Simulation summary

Calculations on NdNi2Sb2 in I4/mmm with r2SCAN yield an E_form of -0.64 eV per atom.
Calculations on Mo3Se3Br in R-3 with r2SCAN yield an E_form of -0.66 eV per atom.
Calculations on BeCu2S4Sn in No. 121 with r²SCAN+rVV10 yield an E_form of -0.62 eV per atom.
Calculations on cobalt dioxide in No. 87 with r2SCAN yield an E_form of -1.09 eV per atom.
Calculations on CdCu2GeS3Se in No. 8 with r2SCAN yield an E_form of -0.49 eV per atom.
With r2SCAN, we obtain for quadruple perovskite Cu3Fe4O12Y in No. 204 an E_form of -1.58 eV per atom.
With r2SCAN, we obtain for BaPdS2 in No. 63 an E_form of -1.45 eV per atom.
With r2SCAN, we obtain for SrFe31 in Fm-3m an E_form of 0.15 eV per atom.
Calculations on LiAlTeSe in Cc with HSE06+D3 yield an E_form of -1.01 eV per atom.
With r2SCAN, we obtain for Ga3AlSb4 in I-42m an E_form of -0.24 eV per atom.
With r²SCANh, we obtain for Ag16B8Ga7S32Sb in No. 1 (spin-paired calculation) an E_form of -0.47 eV per atom.
With r2SCAN, we obtain for Hf4N6Sr in No. 63 an E_form of -1.82 eV per atom.